Simulation summary

crystal, symmetry, case, method, remark, conduction band minimum below the vacuum level [eV]
AgMnO2(100) surface, C2/m, 10.7-Å-thick slab, r2SCAN, not the ground state, 4.23
Cu2MgSe2(10-11) surface, R-3m, 10.0-Å-thick slab, HSEsol, -, 4.15